DFT results

Formula	Space group	System	Method	Result
rhombohedral N2 Sc1 Zr1	R3̄m	C(N) center, site fraction 1/14	r2SCAN meta-GGA	density of states within about 0.4 eV of the Fermi level 0.218 states/eV per atom
trigonal Bi1 Cu2 Sn1	P3̄m1	-	r2SCAN-L	theoretical band gap 0.00 eV